Calculated properties

compound	symmetry	case	theory	remark	result
Ag2Zn3Al2	C2/m	-	DFT-HSE06	-	density of states N(E) averaged over approximately EF ± 0.4 eV 0.265 states/eV per atom
V2Ta2C3	P-1	Nb at the Ta position, on 1 of 10 sublattice sites	DFT-r2SCAN	-	substitution energy 0.07 eV
Ni12Zr2Si7	P-3	Ga at the Si position (6-fold site), on 1 of 14 sublattice sites	rVV10	doubtful: the average over energy may be far from the value at the Fermi level itself, and can even change the other way	density of states N(E) averaged over approximately EF ± 0.4 eV 0.537 states/eV per atom
Zn2Mg2Ca3	-	(100) slab, approximately 11 Å thick, indexed in the unit cell of the ordered structure	DFT-r2SCAN	-	density of states N(E) averaged over approximately EF ± 0.2 eV 0.761 states/eV per atom
IrRhCoNi	R3m	(11-20) surface, 5.3 Å film	DFT-PBEsol	-	calculated energy gap 0.00 eV
CuIrBa	C2/m	Ca at the Ba position, on 1 of 12 sublattice sites	DFT-r2SCAN	-	density of states N(E) averaged over approximately EF ± 0.4 eV 0.448 states/eV per atom
perovskite GaYO3	-	(100) face, 5.5 Å thick layer	DFT-r2SCAN	-	electron affinity χ 2.74 eV
Sc4Ag2ZnCd	C2/m	-	DFT-r2SCAN	-	mean nearest-neighbour (NN) distance of zinc for a coordination number of 14 3.164 Å; mean nearest-neighbour (NN) distance of cadmium for a coordination number of 14 3.165 Å
Cu3Ni3Ti2	R32	-	EAM (force field)	-	Hill shear modulus 18.86 GPa; Young's modulus (Voigt–Reuss–Hill average) 53.42 GPa; C11 133.5 GPa; C12 99.53 GPa; C13 80.77 GPa; C33 167.5 GPa
Sn4Co3FeLa4N4	I-42m	-	DFT-PBEsol	-	cell volume per atom 17.7 Å^3/atom
HfSe3	P21/m	In at the Se position (site 2 of 3), on 1 of 24 sublattice sites	r²SCAN+D3(BJ)-ATM	doubtful	substitution energy 0.37 eV
GaV4SiN2	P-6m2	Mn at the vanadium position (site 1 of 2), on 1 of 16 sublattice sites	DFT-PBEsol	doubtful: two programs disagree under PBEsol	total magnetization of the cell 2.257 Bohr magnetons; maximum spin magnetic moment on a single atom 1.743 Bohr magnetons